formula, case, theory, IAO charge on Ru [e], "mean intrinsic atomic orbital charge per 1,2,4-triazole ligand [e]", average net charge per water ligand from IAO population analysis [e], intrinsic atomic orbital (IAO) charge of the most positive hydrogen [e]
[Ru(C2H3N3)2(H2O)4]2+ in water, "octahedral, singlet, ligand bound by 2 ring N, protonated at ring N ×2; ligand, in any protonation state: 1,2,4-triazole", ωB97M-V/SMD//B3LYP-D4 with no outer waters, 0.85, 0.27, 0.15, 0.434